DFT results

compound, system, theory, remark, result
clean (111) surface of copper, "dicarbonyl(cyclopentadienyl)cobalt adsorbed, 0.88 nm² cell", optB88-vdW//r²SCAN+rVV10, not checked against measurements; a structure isn't fully relaxed, molecular ΔE_ads (negative for binding) -0.95 eV
GaN(0001) with three OH and one H2O per four surface Ga atoms, "reaction MoCl5 → MoCl5* (in which the surface's O-H bond parts), 1.05 nm² cell", r²SCAN+rVV10, not checked against measurements; the polar slab has an unscreened field; the slab has a lower form, energy of the adsorbed products relative to the separated reactants -1.44 eV
amorphous HfO2 with 6.7 F per nm², "reaction MoO2Cl2 → MoO2Cl* + Cl* at a full inhibitor layer of (dimethylamino)trimethylsilane (bound by SiMe3(NMe2) + F* → C2H6N* + SiC3H9F; 2.5 per nm²), 1.19 nm² cell, gas at 10 Pa", transition-state theory on HSE06-D3(BJ)//r²SCAN+rVV10, "not checked against measurements; from a constrained structure, not a true saddle; one patch of a glass that a learned potential made; the slab has a lower form; with estimated vibrations", log10 of the rate constant from the adsorbed state in s⁻¹ at 400 °C 9.7
bare Si-Co-Si-terminated CoSi2(111) surface, "reaction Hf(NMe2)4 → C8H23HfN4* + H* (by C-H scission; Hf(NMe2)4 = tetrakis(dimethylamido)hafnium) at a full inhibitor layer of aniline (bound by aniline → C6H6N* + H*; 3.6 per nm²), less one molecule per cell,, 1.10 nm² cell, gas at 10 Pa", transition-state theory on rev-vdW-DF2//r²SCAN+rVV10, not checked against measurements; an unconfirmed saddle; assumes that the H is carried off; with estimated vibrations, "common logarithm of the net per-site reaction rate in s⁻¹ at 150 °C, competition from other reactions ignored -11.3; common logarithm of the net per-site reaction rate in s⁻¹ at 250 °C, competition from other reactions ignored -10.8; common logarithm of the net per-site reaction rate in s⁻¹ at 350 °C, competition from other reactions ignored -10.5"
bare TiN(100), "(1,3-cyclohexadiene)(p-cymene)ruthenium adsorbed on a full inhibitor layer of aniline (bound by aniline → C6H6N* + ½ H2; 4.5 per nm²), less one molecule per cell,, 1.78 nm² cell", r²SCAN+rVV10, not checked against measurements; its electronic state is in doubt, molecular ΔE_ads (negative for binding) -0.94 eV
amorphous Al2O3 film surface with an areal OH density of 7.2/nm², "reaction O-[C10H23Si]* + MoO2Cl2 → O-MoOCl2(O[C10H23Si])* at a full inhibitor layer of (dimethylamino)dimethyl(octyl)silane (bound by SiMe2(nOct)(NMe2) + H* → SiC10H23* + C2H7N; 2.7 per nm²), less one molecule per cell,, 1.11 nm² cell", r²SCAN+rVV10, one patch of a glass that a learned potential made; the slab has a lower form, Bader charge of the reacting Si atom at the transition state 3.00 e; Bader charge of the reacting Mo atom at the transition state 2.56 e
wurtzite-phase ZnO(0001) hydroxylated to a coverage of 5.6 bridge-bonded OH per nm², "reaction O-H* + MoF6 → O-MoF5* + HF (with that O pulled off the surface in the product's settled form), 1.08 nm² cell, gas at 10 Pa", transition-state theory on HSE06-D3(BJ)//r²SCAN+rVV10, r2SCAN+rVV10 missed its lab check on sticking probabilities; includes a rearrangement of the surface; the polar slab has an unscreened field; the saddle may be that of another motion, Arrhenius activation energy of the reaction from the adsorbed state at 250 °C 1.00 eV; log10 of the rate constant from the adsorbed state in s⁻¹ at 250 °C 6.1
clean (111) surface of iridium, "reaction MoCl5 → MoCl4* + Cl* at a full inhibitor layer of (dimethylamino)trimethylsilane (bound by SiMe3(NMe2) → SiC5H14N* + ½ H2; 1.9 per nm²), 1.59 nm² cell", r²SCAN+rVV10, "the inhibitors move aside, over an unknown barrier", Bader charge of the reacting Mo atom at the transition state 1.58 e; Bader charge of the reacting Cl atom at the transition state -0.48 e
clean (110) surface of tungsten, "reaction C2H5S* + H2O → EtSH + OH* at a full inhibitor layer of ethanethiol (bound by EtSH → C2H5S* + ½ H2; 6.1 per nm²), 1.48 nm² cell, gas at 10 Pa", transition-state theory on r²SCAN+rVV10, this method missed its lab check on layers' densities and losses, log10 of the first-order rate constant for desorption of the gaseous product in s⁻¹ at 250 °C 5.9; log10 of the reaction probability per impingement at T = 250 °C -12.8
clean (110) surface of molybdenum, "reaction Mo(CO)6 → Mo(CO)6* (between the inhibitors) at a full inhibitor layer of iodoethane (bound by EtI → C2H5* + I*; 2.6 per nm²), 1.54 nm² cell, gas at 10 Pa", transition-state theory on optB88-vdW//r²SCAN+rVV10, "not checked against measurements; from a constrained structure, not a true saddle; the inhibitors move aside, over an unknown barrier; the top is only an upper limit; the top may be a constrained point on the way into the layer; with estimated vibrations", Arrhenius activation energy of the reaction from the adsorbed state at 250 °C 0.46 eV; log10 of the rate constant from the adsorbed state in s⁻¹ at 250 °C 9.1; log10 of the rate constant of the reverse reaction in s⁻¹ at 250 °C -5.6; log10 of the reaction probability per impingement at T = 250 °C -4.3
"methylated amorphous SiO2 (a model of SiOCH), with 2.8 Si-CH3 and 1.4 OH per nm²", "reaction Si(NCO)4 → SiC4N4O4(CH3)* (in which the surface's Si-C bond parts, with what it took from the surface in brackets), 1.45 nm² cell", r²SCAN+rVV10, one patch of a glass that a learned potential made; the slab may have a lower form, length of the new N-Si bond in the product 1.74 Å; length of the new C-C bond in the product 1.49 Å
"hydroxylated rutile SnO2(110), with 4.7 terminal OH and 4.7 bridging OH per nm²", "reaction O-H* + MoCl5 → O-MoCl4* + HCl, 1.29 nm² cell, gas at 10 Pa", transition-state theory on HSE06-D3(BJ)//r²SCAN+rVV10, not checked against measurements; other bonds change too; sensitive to the slab's thickness, "Ea,des of the gaseous product at 250 °C (Arrhenius) 0.25 eV; log10 of the first-order rate constant for desorption of the gaseous product in s⁻¹ at 250 °C 12.2"